{"compound": "α-cristobalite SiO2(101) bearing 4.9 Si–H bonds per nm²", "system": "one impact of a neutral 25 eV Ar atom, normal incidence, aim point 0.1 Å from the highest-lying Si, line–atom distances 0.68 Å (H, 1.3 Å above top) and 0.10 Å (Si, at top), 0 K slab", "method": "r2SCAN molecular dynamics", "remark": "not checked against measurements; one trajectory, not a mean", "exit angle of the scattered Ar from the surface normal [degrees]": 22, "angle between the incident and final velocities of the scattered Ar [degrees]": 158}
{"compound": "HCl-modified a-InGaZnO4 (6.0 HCl per nm² added to the bare surface)", "system": "recoil ejection of Cl from the surface, Cl atom 0.59 Å below the topmost atom, with 1 Cl-Zn bond to the surface, recoil along the outward surface normal, 1.16 nm² cell, 0 K", "method": "r2SCAN molecular dynamics", "remark": "not checked against measurements; a learned potential made the glass", "outward E_kin of Cl after escape (estimate for 5.093 eV recoil) [eV]": 0.14, "outward E_kin of Cl after escape (estimate for 6.928 eV recoil) [eV]": 2.06}